Simulation summary

| formula | symmetry | system | method | remark | result |
|---|---|---|---|---|---|
| CH2CCHCC adsorbed on Al/Rh-terminated RhAl(110) | - | - | rev-vdW-DF2 | - | net adsorbate charge (Bader partitioning of the electron density) -1.96 e; adsorbate-induced work function change, one adsorbate per 1.01 nm² -0.29 eV; maximum harmonic vibrational wavenumber of the adsorbate 3074 cm⁻¹ |
| cluster of 3 In atoms on α-cristobalite SiO2(101) with 4.9 surface F per nm² | - | unreacted with the surface | PBEsol | the same calculation in r2SCAN+rVV10 missed its lab check; rests on an intact structure that is metastable against reacting with the surface; the flat form isn't level | energy of the heaped or upright form less the flat-lying form -0.01 eV |
| Cu3Au | Pm-3m | slip by 1/2[1-10] on (111), between atomic planes 2.22 Å apart, under 3% tensile strain along the plane's normal, counting the work against that constant stress | r²SCAN | not checked against measurements | unstable SFE with out-of-plane relaxation only 379 mJ/m²; position of the unstable stacking fault as a fraction of the slip vector (normal relaxation only) 0.53; τ_max (relaxed only along the normal) 4.31 GPa; γ-surface energy at the full slip vector, atoms relaxed only perpendicular to the slip plane 109 mJ/m² |
| amorphous multicomponent oxide with In, Ga and Zn cations in a mole ratio of 2:2:1 | - | In atom (bonded to 6 O; to 4 O without the defect; 2.77 Å from the defect) at interstitial H (charge -1; as a hydroxyl; nearest metals Zn at 2.4 Å, Zn at 2.5 Å, In at 2.8 Å, In at 2.9 Å and In at 2.9 Å) | r²SCAN | such values missed their lab check, which had only other elements; a learned potential made the glass; metals trap two of the electrons, and in HSE06 such forms are almost never as stable as charge +1; includes a lasting rearrangement of the glass | C_Q (e²qQ/h) of ¹¹⁵In -340 MHz; asymmetry parameter of the nuclear quadrupole interaction 0.70 |
| transition state of the gas-phase reaction MoOCl4 + Si(OH)(CH3)(OSiH3)2 → Mo(OSi(CH3)(OSiH3)2)(OH)Cl4 | - | singlet path; second reactant: a molecular model of a silanol beside a methyl; surface modeled: a low-k organosilicate | ωB97X-V | - | magnitude of the imaginary wavenumber 1148 cm⁻¹; Hirshfeld charge of the first reactant fragment 0.09 e |
| rhodium silicide | No. 62 | free-standing [010] nanowire (d = 1.06 nm), periodic Rh10Si10 cell of 20 atoms, current parallel to the wire, at 300 K | RPBE on rescaled r²SCAN geometries | not checked against measurements; partly reconstructed from the ideal cut | Sharvin conductance 4.92 G₀; ballistic conductance per unit area 0.422 ×10¹⁵ S/m²; ballistic conductance per unit area relative to bulk 1.15; relative conductivity σ/σ_bulk (constant-τ approximation, same τ for both) 0.607 |
| In2O3:Y (Ia-3, 6.25% of In sites, [Y] = 1.9×10²¹ cm⁻³) | - | neutral impurity under periodic boundary conditions, site surrounded by 6 O, site-symmetry group 2, cell held at the undoped r2SCAN lattice, without spin-orbit coupling | r²SCAN | not checked against measurements; another form is close in energy, and other methods may prefer it | valence band edge shift due to doping (lowest split component) -0.104 eV; share of the valence-band-edge spectral weight in the lowest split level 17 %; energy shift upon doping of the second-lowest component of the split valence band maximum -0.014 eV; VBM spectral weight (second split component from the bottom) 76 % |
| the reaction Rh(CH2CHCH2)2* → Rh(CH2CHCH2)(CH2CHCH)* + H* on Rh(211) | - | - | harmonic transition-state theory on r²SCAN+rVV10//rev-vdW-DF2 | the same calculation in rev-vdW-DF2 missed its lab check on barriers; the slab's lower magnetic state isn't used | base-10 logarithm of the forward reaction rate constant in s⁻¹ at 200 °C 8.0; base-10 logarithm of the forward reaction rate constant in s⁻¹ at 300 °C 9.0; base-10 logarithm of the forward reaction rate constant in s⁻¹ at 400 °C 9.7; log10(k_rev/s⁻¹) at 300 °C, per site at unit coverages 4.6 |
| the gas-phase dissociative ionization e⁻ + MgBr(NH2) → Mg(NH2) + Br⁺ + 2 e⁻ | - | - | CCSD(T)//ωB97X-D3(BJ) | not checked against measurements | 0 K thermochemical threshold energy 15.91 eV |
| the gas-phase dissociative ionization e⁻ + CuCl(PMe3) → Cu(PMe3) + Cl⁺ + 2 e⁻ | - | - | B2GP-PLYP-D3(BJ)//ωB97X-D3(BJ) | not checked against measurements | 0 K thermochemical threshold energy 18.09 eV |
| antiparallel bilayer of BN in Ab Ac stacking | - | bottom-up stacking notation, uppercase anions | r²SCAN+rVV10 | not checked against measurements | energy relative to Ab Ba stacking 24.63 meV per unit cell; spacing of the atomic planes bounding the van der Waals gap 3.544 angstrom |
| gas-phase reaction B(OtBu)3 + NH3 → B(NH2)(OtBu)2 + tBuOH | - | - | r²SCAN-D4//PBE0-D3(BJ) | not checked against measurements; the barrier from the reactants' complex may be much higher | HTS − ΣH(separated reactants) at 298 K, one step 105.1 kJ mol⁻¹ |
| reaction CH2OH* → CH2* + OH* on Ni-terminated δ-Ni2Si(100) (axes b < a < c) | - | - | r²SCAN+rVV10//rev-vdW-DF2 | the same calculation in rev-vdW-DF2 missed its lab check | barrier height from the adsorbed reactant to the transition state 0.57 eV |
| a rearranged form of bare monoclinic HfO2(001), after replacing 2.8 O per nm² by 2 Br each | - | 1.05 nm² cell | r²SCAN+rVV10 | a rebuilt layer, which a real surface needn't reach | valence band maximum of the slab's upper half relative to vacuum -7.50 eV; vacuum-referenced CBM projected on the upper half of the slab -3.51 eV |
| the reaction SiHCl* → SiCl* + H* on Si/Ti-terminated Ti5Si3(0001) | - | - | r²SCAN+rVV10//rev-vdW-DF2 | the same calculation in rev-vdW-DF2 missed its lab check; run without spin, with rev-vdW-DF2's change with spin added; the program warned about an electronic state; the barrier may be too low, as DFT didn't follow the whole path | barrier height from the adsorbed reactant to the transition state 0.81 eV |
| pristine W(110) | - | (cyclopentadienyl)trimethoxohafnium adsorbed on a full inhibitor layer of aniline (bound by aniline → C6H6N* + ½ H2; 2.0 per nm²), 1.48 nm² surface unit cell | r²SCAN+rVV10 | - | closest approach of the molecule's O to any inhibitor H atom 2.15 angstrom; height of the precursor Hf atom above the topmost heavy atom of the undisturbed layer 2.3 angstrom; Bader charge of the adsorbate -0.06 e |
| bare Cu(111) | - | reaction Ru(tmm)(CO)3 → Ru(tmm)(CO)2* + CO* (Ru(tmm)(CO)3 = tricarbonyl(trimethylenemethane)ruthenium) at a full inhibitor layer of 1-octanethiol (bound by OctSH → C8H17S* + ½ H2; 6.1 per nm²), 1.48 nm² cell, gas at 10 Pa | transition-state theory on rev-vdW-DF2//r²SCAN+rVV10 | not checked against measurements; a surface atom is drawn up, over an unknown barrier; an inhibitor lifts off the surface, over an unknown barrier; from a constrained structure, not a true saddle; includes a rearrangement of the surface; the inhibitors move aside, over an unknown barrier; with estimated vibrations | Arrhenius activation energy of the reaction from the adsorbed state at 250 °C 5.18 eV; common logarithm of the forward reaction rate coefficient (per second, from the adsorbed state) at 250 °C -36.9; log10 of the reaction probability per surface collision at 250 °C -52.8 |
| bare Ir(111) | - | C atom (bonded to H and 2 C, and to Ir of the surface; C-C 1.44 to 1.45 Å, C-surface Ir 2.34 Å) of intact adsorbed CoCp2, coverage 0.98 per nm² | PBEsol ΔSCF on r²SCAN+rVV10 geometries | not checked against measurements; partly dissociated, with a bond stretched by over 18% | C 1s binding energy shift relative to C bonded to 4 H in gas-phase CH4, with the work function of the adsorbate-free surface added -0.84 eV |
| isolated system of one neutral nickel atom and one neutral tungsten atom | - | lowest electronic state found, relative to the separated-atom limit | scalar-relativistic r²SCAN | not checked against measurements | interaction potential at an internuclear distance of 0.35 Å 7391.0 eV; interaction potential at an internuclear distance of 0.4 Å 4974.4 eV; interaction potential at an internuclear distance of 0.45 Å 3464.2 eV; interaction potential at an internuclear distance of 0.5 Å 2479.9 eV; interaction potential at an internuclear distance of 0.6 Å 1325.2 eV; interaction potential at an internuclear distance of 0.7 Å 715.1 eV |
| an O vacancy near the interface of amorphous HfO2 on amorphous In3GaZn2O8 | - | 2.8 Å into the amorphous In3GaZn2O8 from interface 2, at a site bonded to 3 In + 1 Zn | HSE06 | one site in one model; a metastable level; the glass itself may hold the carrier; this method missed its lab check | (+1/0) charge transition level above the VBM of amorphous In3GaZn2O8 2.12 eV; E_CBM(a-In3GaZn2O8) − ε(+1/0) 0.15 eV; (+1/0) charge transition level above the VBM of amorphous HfO2 2.19 eV; E_CBM(a-HfO2) − ε(+1/0) 3.36 eV |
| 4H-silicon carbide | - | defect pair of a carbon-on-silicon antisite defect and a hydrogen interstitial, most favourable atomic arrangement for each defect charge | DD-r²SCAN | not checked against measurements | Ω_rel at q = 0 -2.7 Å^3; slope of the defect formation energy versus biaxial strain in the (001) plane (tensile positive) for charge state 0 2 meV/%; rate of change of the formation energy with uniaxial-stress tensile strain along [100], q = 0, lowest value over orientations -59 meV/%; maximum ∂E_form/∂ε over orientations, uniaxial tension along [100] with lateral relaxation, charge state 0 119 meV/% |
| aqueous Si(OSiH3)2(OH)-OSiH3 + H3PO4 + H3O⁺ reaction (Si–O cleavage, SiO2 cluster model) | - | reactants plus 3 explicit H2O, preformed etchant complex conc. 1 M, associative mechanism | ωB97M-V/C-PCM//B3LYP-D4 | this method missed its lab check; the change with temperature is unreliable | log10 of the Eyring rate constant per bond (s⁻¹) at 80 °C and 1 M preassociated etchant -0.3; log10 of the Eyring rate constant per bond (s⁻¹) at 160 °C and 1 M preassociated etchant 0.0 |
| molybdenum disilicide | - | (1 1 -1) facet, C11b structure, unreconstructed, vicinal to (110), lowest-energy edge termination in PBEsol at midway chemical potentials, whose least coordinated atom is Si with 5 neighbours, with 1 more Si atom per period than the crystal and its terraces would have | r²SCAN+rVV10 on rescaled PBEsol geometries | not checked against measurements | surface formation energy (chemical potentials midway between the pure elements' limits) 2.6 J/m² |
| zinc oxide | - | potassium at the zinc position, most favourable atomic arrangement for each defect charge | DD-r²SCAN | not checked against measurements | acceptor ionization energy (0/−1) 0.86 eV; pressure coefficient of the energy separation from the VBM up to the (0/-1) level -15 meV/GPa; pressure coefficient of EC − ε(0/-1) 31 meV/GPa |